Simulation summary

(001)-oriented polar orthorhombic ZrO2 (space group Pca2_1) between short-circuited (110)-oriented tungsten electrodes, 8 cation planes thick, bcc W strained to fit the film, abrupt single-domain model, polarization counted from cubic fluorite, with 1/2 O removed for each outermost cation at its top interface, polarized away from the top interface
functional: r2SCAN+rVV10
remark: the same calculation in HSE06 missed its lab check
electron injection barrier at the electrode from which the polarization points away: 1.38 eV
n-type SBH (polarization into the interface): 1.90 eV
p-type SBH (polarization away from the interface): 3.03 eV
hole SBH at the interface on the head side of the polarization vector: 2.52 eV